An N atom (in C6H16HfN2; bonded to 2 C and Hf; one of 2 alike) of the adsorbed product of the step O-H* + O-Hf(NEtMe)3* → (O)2Hf(NEtMe)2* + HNEtMe (earlier: Hf(NEtMe)4 binds at O-H and loses NEtMe as HNEtMe) on a-SiO2 functionalized with OH at 4.1 groups/nm² (coverage 0.69 per nm²) was studied in r2SCAN ΔSCF on r2SCAN+rVV10 geometries (remark: not checked against measurements; one small patch, and a learned potential made the glass; the surface is metastable, as it has a lower form; the product may have lower forms), where its binding-energy offset of the N 1s photoemission line from that of N bonded to one Hf and 2 C in Hf(NMeEt)4 gas equals 0.48 eV, its initial-state contribution to the N 1s core-level shift relative to N bonded to 2 C and Hf in gas-phase Hf(NEtMe)4 equals 0.91 eV and its N 1s BE shift due to core-hole screening, relative to N coordinated by 2 C and Hf in gas-phase TEMAH equals -0.43 eV.
Within HSE06 ΔSCF on r2SCAN+rVV10 geometries, an N atom (bonded to 2 C, and to Hf of the surface) of intact adsorbed pyridine on clean (001)-oriented monoclinic HfO2 surface (coverage 0.95 per nm²) (remark: not checked against measurements; the surface is metastable, as it has a lower form; a bond of the surface opens) is found to have a core-level N 1s binding-energy shift (relative to N bonded to 2 C in gaseous pyridine) of 1.26 eV.
Within r2SCAN ΔSCF, C in an interstitial position in β-silicon nitride (P6_3/m, #176) (charge -2, on the N site with 3 Si at 1.73 to 1.74 Å, atom: N with 1 C at 1.50 Å and 3 Si at 1.76 to 2.05 Å, part of the defect) (remark: such values missed their lab check) is found to have a N 1s BE shift referenced to the mean over N sites in the pristine host of -2.34 eV, an initial-state term of ΔE_B(N 1s) (reference: mean over N sites in the perfect lattice) of -2.00 eV and a final-state relaxation contribution to the N 1s BE shift from the perfect-lattice N site average of -0.34 eV.
An N atom (bonded to 2 C and Mo) of intact adsorbed Mo(NMe2)4 on bare Ru(0001) (coverage 0.99 per nm²) was studied in RPBE ΔSCF on r2SCAN+rVV10 geometries (remark: not checked against measurements; the hole is probably overscreened in this small cell; a charge-transfer final state, so the main line may lie higher), where its core-level N 1s binding-energy shift (relative to N bonded to 2 C and Mo in gaseous Mo(NMe2)4, after adding the adsorbate-free surface's work function) equals -0.39 eV.
The Mg-B pair (Mg(Ga)–B(Ga)) in gallium nitride (charge -1, atom: N with 1 B at 1.59 Å, 2 Ga at 1.96 to 1.97 Å and 1 Mg at 2.09 Å, 1.6 Å from the defect) was studied in PBEsol ΔSCF on r2SCAN geometries (remark: such values missed their lab check), where its N 1s core-level shift relative to the perfect crystal equals -0.76 eV.